formula; functional; remark; result
Ti2C(111) (Fd-3m)/Hf2S(0001) (P63/mmc) interface; r2SCAN+rVV10; -; "work of separation 4.96 J/m²; shortest distance across 2.30 Å; contact potential 0.785 eV"
TiSe(10-10) (P63/mmc)/MgCu2(100) (Fd-3m) interface; r2SCAN+rVV10; -; "work of separation 1.55 J/m²; shortest distance across 2.41 Å; contact potential -0.322 eV"
Au(110)/ML GaSe; r2SCAN+rVV10 with HSE06 band edges; this method failed a lab check: a barrier's change between two contacts, against spectra; "electron barrier 0.809 eV; hole barrier 2.18 eV"
amorphous SiO2/HfO2 interface modified by an oxide layer of 75 at.% Be and 25 at.% Na on a cation basis; r2SCAN meta-GGA; a learned potential made the glass; "threshold shift -0.385 V; added thickness 1.22 Å; energy per cation from its crystalline oxide -0.017 eV"
InAs1−xSbx (x = 0.125)/In0.5Al0.5As0.5Sb0.5 heterojunction, strained to In0.625Al0.375As (001); HSE06 with spin–orbit coupling; -; "electron barrier from the first layer into the second 0.928 eV; hole barrier from the first layer into the second 0.00533 eV; calculated first layer's gap 0.137 eV; calculated second layer's gap 1.07 eV"
Fm-3m Cu(100) on P63mc CdSe(10-10), fit 4; r2SCAN+rVV10; -; "shortest distance across 2.42 Å; interface dipole -0.178 eV"
MgO(100) (Fm-3m) on top of Sb2Te3(0001) (R-3m); r2SCAN+rVV10 with HSE06 band edges; -; "valence offset (film less substrate) -1.64 eV; conduction offset (film less substrate) 4.84 eV"
P63/mmc VP(10-10) on F-43m ZnTe(100); r2SCAN+rVV10; -; "shortest distance across 2.39 Å; interface dipole -0.579 eV"
Rh3Sr on amorphous Al2O3; r2SCAN meta-GGA; a learned potential made the glass; "work function of the parted electrode 2.45 eV; unrelaxed work of separation 1.81 J/m²"
TeO2(101) (P41212)/HfSiO4(110) (I41/amd) interface; r2SCAN+rVV10; -; "work of separation 0.794 J/m²; shortest distance across 2.09 Å; interface dipole -0.965 eV"
GaSb/In0.125Al0.625Ga0.25Sb on AlSb(001); HSE06 with spin–orbit coupling; -; "electron barrier from the first layer into the second 0.533 eV; hole barrier from the first layer into the second 0.290 eV; calculated first layer's gap 0.466 eV; calculated second layer's gap 1.29 eV"
SrxCa1−xTiO3 (x = 0.5)/AgNbO3 heterojunction, strained to AgNbO3 (001); a dielectric-dependent hybrid with spin–orbit coupling; this method failed a lab check: barrier for electrons; electron barrier from the first layer into the second -0.710 eV
KO(010) (Cmce)/GeTe(100) (Fm-3m) interface; r2SCAN+rVV10; -; "work of separation 0.369 J/m²; shortest distance across 3.22 Å; interface dipole -1.42 eV"
R-3m Ge4As2Te7(0001) on Fm-3m PbS(100), fit 2; r2SCAN+rVV10 with HSE06 band edges; -; valence offset (film less substrate) -0.0395 eV
Pmn21 AgCd2GaS4(010) on Pc Ag2ZnSiS4(010); r2SCAN+rVV10 with HSE06 band edges; -; "valence offset (film less substrate) 0.187 eV; conduction offset (film less substrate) -0.567 eV"
Al(100) (Fm-3m)/GaO2H(100) (Pnma) interface; r2SCAN+rVV10; -; "shortest distance across 1.77 Å; interface dipole 0.468 eV"
InSe(0001) (R3m)/CaCrO4(110) (I41/amd) interface, coincidence cell 2; r2SCAN+rVV10; -; "work of separation 0.193 J/m²; shortest distance across 2.97 Å; interface dipole -0.0712 eV"
amorphous SiO2/HfO2 interface modified by an oxide layer of 75 at.% Gd and 25 at.% Nb on a cation basis; r2SCAN meta-GGA; a learned potential made the glass; "threshold shift -0.262 V; added thickness 2.78 Å; energy per cation from its crystalline oxide -0.185 eV"
Co2MnAl(100) (Fm-3m)/ZnTe(100) (F-43m) interface; r2SCAN+rVV10; this method failed a lab check: work of separation; work of separation 1.95 J/m²
vertical SnSe2/BiTeBr heterostructure of monolayers; r2SCAN+rVV10; -; "binding energy 10.6 meV/Å²; spacing 3.48 Å; interface dipole 0.00688 eV"
Si(110) with an YGe overlayer; r2SCAN with HSE06 band edges; -; "electron barrier 0.239 eV; hole barrier 0.880 eV"
I41/amd ZrSiO4(110) on P42/mnm FeGa3(101); r2SCAN+rVV10 with HSE06 band edges; -; "valence offset (film less substrate) -3.71 eV; conduction offset (film less substrate) 1.85 eV"
Cmcm Y3Ge4(001) on R-3m NaInSe2(01-12); r2SCAN+rVV10; this method failed a lab check: work of separation; work of separation 1.06 J/m²
a-ZrO2–BaTa interface; r2SCAN meta-GGA; "a learned potential made the glass; this method failed a lab check: effective work function on HfO₂"; effective work function 3.50 eV
Hf3Sb on amorphous ZrO2; r2SCAN with HSE06 band edges; "a learned potential made the glass; doubtful"; hole barrier 4.21 eV
Be2C(111) (Fm-3m)/GaAs(111)B (F-43m) interface; r2SCAN+rVV10; -; "work of separation 0.778 J/m²; shortest distance across 2.05 Å; interface dipole -0.820 eV"
R-3c GaBO3(10-11) on P42/mnm SnO2(100); r2SCAN+rVV10 with HSE06 band edges; -; "valence offset (film less substrate) -0.258 eV; conduction offset (film less substrate) 3.20 eV"
KNbO3(010) (Amm2)/SnO2(110) (P42/mnm) interface, coincidence cell 2; r2SCAN+rVV10; -; "work of separation 1.58 J/m²; shortest distance across 2.01 Å; interface dipole -1.53 eV"
AlGaN2(010) (Pmc21) [wurtzite (10-10)]/ZnCl2(110) (Pna21) interface; r2SCAN+rVV10; -; "work of separation 0.935 J/m²; shortest distance across 1.92 Å; interface dipole -0.160 eV"
InGaAs2(001) (P-4m2) [zincblende (100)]/PdSe2(001) (Pbca) interface; r2SCAN+rVV10; -; "work of separation 0.655 J/m²; shortest distance across 2.79 Å; interface dipole -0.191 eV"
TaRu(111) (P4/mmm)/HfSi(001) (Pnma) interface; r2SCAN+rVV10; -; "work of separation 3.84 J/m²; shortest distance across 2.35 Å; contact potential 0.816 eV"
Hf(0001) (P63/mmc)/Cs2GeF6(111) (Fm-3m) Schottky contact; r2SCAN+rVV10 with HSE06 band edges; this method failed a lab check: a barrier's change between two metals on one substrate; "electron barrier 1.25 eV; hole barrier 7.55 eV"